Computed values

* IrOsGdSi2 (I-4m2): r²SCAN number of 5d electrons per gadolinium atom in filled states 2.2, occupied Gd 5d band center relative to the Fermi level -3.09 eV, number of 4f electrons per gadolinium atom in filled states 7.1, occupied Gd 4f band center relative to the Fermi level -5.13 eV, number of 5d electrons per osmium atom in filled states 7.2, occupied Os 5d band center relative to the Fermi level -2.84 eV
* NbPt8Ga2 (C2/m): r²SCAN number of 4d electrons per niobium atom in filled states 4.0, occupied Nb 4d band center relative to the Fermi level -3.48 eV, number of 5d electrons per platinum atom in filled states 9.0, occupied Pt 5d band center relative to the Fermi level -3.42 eV, number of 4s electrons per gallium atom in filled states 1.1, occupied Ga 4s band center relative to the Fermi level -7.63 eV
* Zn3Ni5 (Cmmm): r²SCAN number of 3d electrons per nickel atom in filled states 9.0, occupied Ni 3d band center relative to the Fermi level -1.69 eV, number of 3d electrons per zinc atom in filled states 10, occupied Zn 3d band center relative to the Fermi level -7.29 eV
* RbLa(NH2)4 (C2/c): r²SCAN number of 4p electrons per rubidium atom in filled states 6.0, occupied Rb 4p band center relative to the valence band maximum -10.25 eV, number of 5d electrons per lanthanum atom in filled states 1.2, occupied La 5d band center relative to the valence band maximum -2.23 eV, number of 4f electrons per lanthanum atom in filled states 0.2, occupied La 4f band center relative to the valence band maximum -1.24 eV
* NpCl2F5 (P-1): r2SCAN+rVV10 number of 6d electrons per neptunium atom in filled states 1.2, occupied Np 6d band center relative to the valence band maximum -5.63 eV, number of 5f electrons per neptunium atom in filled states 3.5, occupied Np 5f band center relative to the valence band maximum -2.70 eV, number of 3p electrons per chlorine atom in filled states 4.8, occupied Cl 3p band center relative to the valence band maximum -2.61 eV
* Ni4CaB (P6/mmm): r²SCAN number of 3d electrons per nickel atom in filled states 8.9, occupied Ni 3d band center relative to the Fermi level -1.83 eV, number of 2p electrons per boron atom in filled states 2.8, occupied B 2p band center relative to the Fermi level -4.28 eV
* RbAg2VS4 (Ama2): r2SCAN+rVV10 number of 3p electrons per sulfur atom in filled states 4.7, occupied S 3p band center relative to the valence band maximum -2.92 eV
* Lu3Ru2Cu (P4/mmm): r²SCAN number of 3d electrons per copper atom in filled states 9.7, occupied Cu 3d band center relative to the Fermi level -3.36 eV
* C6H10ClNO (C2/c): r2SCAN+rVV10 number of 2p electrons per carbon atom in filled states 2.9, occupied C 2p band center relative to the valence band maximum -4.59 eV, number of 1s electrons per hydrogen atom in filled states 0.7, occupied H 1s band center relative to the valence band maximum -4.75 eV, number of 2p electrons per oxygen atom in filled states 4.7, occupied O 2p band center relative to the valence band maximum -2.58 eV
* TiAg3RbSe4 (P-43m): r2SCAN+rVV10 number of 4p electrons per rubidium atom in filled states 6.0, occupied Rb 4p band center relative to the valence band maximum -10.84 eV, number of 4d electrons per silver atom in filled states 9.8, occupied Ag 4d band center relative to the valence band maximum -3.55 eV, number of 3d electrons per titanium atom in filled states 2.8, occupied Ti 3d band center relative to the valence band maximum -2.45 eV
* Ga6MgLa2 (P-3m1): r²SCAN number of 5d electrons per lanthanum atom in filled states 2.3, occupied La 5d band center relative to the Fermi level -2.35 eV, number of 4f electrons per lanthanum atom in filled states 0.2, occupied La 4f band center relative to the Fermi level -1.61 eV, number of 4s electrons per gallium atom in filled states 1.1, occupied Ga 4s band center relative to the Fermi level -6.17 eV
* BaP4Te2 (Pnma): r2SCAN+rVV10 number of 5p electrons per barium atom in filled states 6.0, occupied Ba 5p band center relative to the valence band maximum -13.11 eV, number of 3p electrons per phosphorus atom in filled states 3.4, occupied P 3p band center relative to the valence band maximum -4.38 eV, number of 5s electrons per tellurium atom in filled states 1.9, occupied Te 5s band center relative to the valence band maximum -10.35 eV
* CeLi2Cs3Br8 (P-3m1): r2SCAN+U number of 5p electrons per cesium atom in filled states 6.0, occupied Cs 5p band center relative to the valence band maximum -7.60 eV, number of 5d electrons per cerium atom in filled states 1.7, number of 4f electrons per cerium atom in filled states 1.2, occupied Ce 4f band center relative to the valence band maximum -0.16 eV, number of 4p electrons per bromine atom in filled states 5.6
* Ga4CaS7 (Pmn21): r²SCAN number of 4s electrons per gallium atom in filled states 1.0, occupied Ga 4s band center relative to the valence band maximum -7.19 eV, number of 4p electrons per gallium atom in filled states 1.7, number of 3p electrons per sulfur atom in filled states 4.7, occupied S 3p band center relative to the valence band maximum -1.92 eV
* Co3Ti2Ge2 (R3m): r²SCAN number of 4p electrons per germanium atom in filled states 3.3, occupied Ge 4p band center relative to the Fermi level -3.86 eV
* V4WPt5 (P4/mmm): r²SCAN number of 3d electrons per vanadium atom in filled states 3.9, occupied V 3d band center relative to the Fermi level -1.77 eV, number of 5d electrons per tungsten atom in filled states 5.0, occupied W 5d band center relative to the Fermi level -3.34 eV, number of 5d electrons per platinum atom in filled states 8.8, occupied Pt 5d band center relative to the Fermi level -4.35 eV
* Ac2PrRb3Se6 (C2/m): r2SCAN+rVV10 number of 4p electrons per selenium atom in filled states 4.8, occupied Se 4p band center relative to the valence band maximum -1.00 eV
* Rh3Co3CaAs4 (P-6m2): r²SCAN number of 4p electrons per arsenic atom in filled states 3.7, occupied As 4p band center relative to the Fermi level -4.72 eV
* ZrCo3Al2 (P4/mmm): r²SCAN number of 4d electrons per zirconium atom in filled states 3.2, occupied Zr 4d band center relative to the Fermi level -2.56 eV, number of 3d electrons per cobalt atom in filled states 7.9, occupied Co 3d band center relative to the Fermi level -2.00 eV, number of 3p electrons per aluminum atom in filled states 2.4, occupied Al 3p band center relative to the Fermi level -3.88 eV
* Fe7MnSr7BaO24 (R3m): r2SCAN+U number of 5p electrons per barium atom in filled states 5.9, occupied Ba 5p band center relative to the Fermi level -10.11 eV, number of 3d electrons per manganese atom in filled states 4.8, occupied Mn 3d band center relative to the Fermi level -3.90 eV, number of 3d electrons per iron atom in filled states 5.6, occupied Fe 3d band center relative to the Fermi level -5.96 eV
* Ni9Ga2Sb (P4/mmm): r²SCAN number of 3d electrons per nickel atom in filled states 8.9, occupied Ni 3d band center relative to the Fermi level -1.98 eV, number of 4s electrons per gallium atom in filled states 1.3, occupied Ga 4s band center relative to the Fermi level -7.40 eV, number of 4p electrons per gallium atom in filled states 2.5, occupied Ga 4p band center relative to the Fermi level -4.34 eV
* Ta (P63/mmc): r²SCAN number of 5d electrons per tantalum atom in filled states 4.0, occupied Ta 5d band center relative to the Fermi level -1.71 eV
* AlBeY2BO7 (P21): r²SCAN number of 2p electrons per oxygen atom in filled states 5.0, occupied O 2p band center relative to the valence band maximum -2.12 eV
* Pr5Ir4Sn10 (P4/mbm): r²SCAN number of 5d electrons per praseodymium atom in filled states 2.2, occupied Pr 5d band center relative to the Fermi level -2.27 eV, number of 5d electrons per iridium atom in filled states 8.2, occupied Ir 5d band center relative to the Fermi level -2.65 eV, number of 5s electrons per tin atom in filled states 1.4, occupied Sn 5s band center relative to the Fermi level -7.64 eV